Calculated properties

Calculations on the reaction Si-H + NH3 → Si-NH2 + H2 of one molecule with one Si-H bond in hydrogenated amorphous silicon carbide (SiC:H) with 42% H (modelled as Si40C44H60) (at one 1.5 Å bond picked for a low transition state, with the attacked Si bonded to 1 H and 3 C, and the leaving H to 1 Si, at the transition state) with r²SCAN+rVV10 (remark: the glass is a bond-switching model; other bonds change too) yield a distance from the attacked Si to the leaving H of 2.37 Å, a distance from the attacked Si to the molecule's N of 1.87 Å, a distance from the molecule's N to the transferred H of 1.04 Å and a distance from the leaving H to the transferred H of 1.66 Å.
Calculations on the reaction Si-H + H2 → Si-H + H2 of one molecule with one Si-H bond in H₁₂Si₁₀₈ model of a-Si:H with 10% H (at one 1.5 Å bond picked for a low transition state, with the attacked Si bonded to 1 H and 3 Si, and the leaving H to 1 Si, with the molecule beside it, before it reacts) with r²SCAN+rVV10 (remark: a learned potential made the glass) yield a distance from the attacked Si to the leaving H of 1.51 Å, a distance from the attacked Si to the molecule's attacking H of 3.17 Å, a distance from the molecule's attacking H to the transferred H of 0.78 Å and a distance from the leaving H to the transferred H of 1.89 Å.